First-principles data

* Cs2AgBiF6 [Fm-3m], Pb substituting for Ag, 1 in 4: DFT-PBEsol lattice constant a 9.423 Å, mean distance from the doped site to its 6 nearest neighbours 2.414 Å, change in volume per atom 3.440 %
* Si3CGe2 [I-4m2], Sb substituting for Ge, 25% Sb: DFT-PBEsol density of states within about 0.4 eV of the Fermi level 0.214 states/eV per atom
* B<sub>2</sub>NP (11-20) surface [#160], d<sub>slab</sub> = 10.2 Å: HSEsol (remark: doubtful: the step to a band edge, which was taken from another method's bands, may not hold here) electron affinity 4.5 eV
* CHfN<sub>2</sub>Ti<sub>2</sub> [#44], tin substitutional on titanium (site 1 of 2), on 1 of 10 sublattice sites: optB88-vdW (remark: doubtful: it includes the strain energy of another functional's geometry) substitution energy 6.9 eV
* AlCoCu [#156]: EAM (force field) (remark: doubtful: it relaxed to a cell whose proportions differ from the given one's by over 8%) shear modulus (Hill average) 30.16 GPa, Young's modulus (Hill average) 80.69 GPa, elastic constant C11 133.7 GPa, elastic constant C12 60.82 GPa, elastic constant C13 49.49 GPa, elastic constant C33 159.0 GPa
* ordered Ga<sub>0.5</sub>Al<sub>1.5</sub>O<sub>3</sub> [#146], lead substitutional on aluminum (site 2 of 3), on 1 of 12 sublattice sites: DFT (LDA) calculated gap between filled and empty levels 0.000 eV
* Ba2SrTi3O9 [P4mm], neutral Ti vacancy (site 1 of 3), 30-atom cell: DFT-HSE06 calculated widest gap near the Fermi level 1.020 eV, calculated gap between filled and empty levels 0.000 eV, net spin moment of the cell 4 μB, largest spin moment on one atom 0.638 μB
* ordered Zr<sub>0.5</sub>Ti<sub>0.5</sub>Si [#11], neutral vacancy on the titanium sublattice, relative to the pure elements, supercell of 32 atoms: DFT-r2SCAN (remark: doubtful: it includes the strain energy of another functional's geometry) formation energy 3.4 eV